Simulation summary

| crystal | system | theory | remark | cell parameter a [Å] |
|---|---|---|---|---|
| rock salt ZnO with Na on 4.17% of the cation sites and In on 4.17% of the cation sites | stress-free, one quasi-random Zn44Na2In2O48 cell | PBEsol | not checked against measurements | 4.292 |
| zinc blende Al0.75Sc0.25N with Mg on 4.17% of the cation sites and Zr on 4.17% of the cation sites | stress-free, one quasi-random Al32Sc12Zr2Mg2N48 cell | r2SCAN | not checked against measurements | 4.535 |